Formula, Symmetry, Method, Result
KYS2, P-3m1, HSE06 hybrid DFT, mass density 3.040 g cm⁻³; average nearest-neighbor distance ⟨d_NN⟩ 2.880 Å; lattice parameter a 4.002 Å; c-axis length 7.568 Å; average distance from the Y site to its 6 nearest neighbors 2.759 Å
Hf4AlSnC2, P-6m2, r2SCAN meta-GGA, mass density 10.84 g cm⁻³; average nearest-neighbor distance ⟨d_NN⟩ 2.458 Å; lattice parameter a 3.298 Å; c-axis length 14.37 Å; average distance from the Hf site to its 3 nearest neighbors 2.270 Å
ordered HfSe0.5S0.5, Imma, DFT (PBEsol), mass density 10.77 g cm⁻³; average nearest-neighbor distance ⟨d_NN⟩ 2.614 Å; lattice parameter a 4.912 Å; cell length b 4.916 Å; c-axis length 11.95 Å; average distance from the Hf site to its 10 nearest neighbors 2.929 Å
NaAgPtH6, P312, HSE06 hybrid DFT, mass density 5.242 g cm⁻³; average nearest-neighbor distance ⟨d_NN⟩ 1.776 Å; lattice parameter a 5.017 Å; c-axis length 4.823 Å; average first-shell bond length around the H site 1.644 Å
CaSiTeO6, P312, r2SCAN meta-GGA, mass density 4.552 g cm⁻³; average nearest-neighbor distance ⟨d_NN⟩ 1.878 Å; lattice parameter a 4.921 Å; c-axis length 5.075 Å; average distance from the Si site to its 6 nearest neighbors 1.799 Å
Mg2Si2PSb3, C2, HSE06 hybrid DFT, mass density 3.797 g cm⁻³; average nearest-neighbor distance ⟨d_NN⟩ 2.459 Å; lattice parameter a 12.77 Å; cell length b 6.270 Å; c-axis length 6.155 Å; interaxial angle β in the conventional cell 117.2 °
YMn2SnSi, Cmcm, r2SCAN meta-GGA, mass density 5.815 g cm⁻³; average nearest-neighbor distance ⟨d_NN⟩ 2.645 Å; lattice parameter a 5.998 Å; cell length b 11.16 Å; c-axis length 5.895 Å; avg. distance from Sn to its 5 NNs 2.669 Å
VIrRh, P6_3/mmc, r2SCAN meta-GGA, mass density 14.02 g cm⁻³; average nearest-neighbor distance ⟨d_NN⟩ 2.511 Å; lattice parameter a 4.213 Å; c-axis length 5.334 Å; average distance from the Rh site to its 11 nearest neighbors 2.661 Å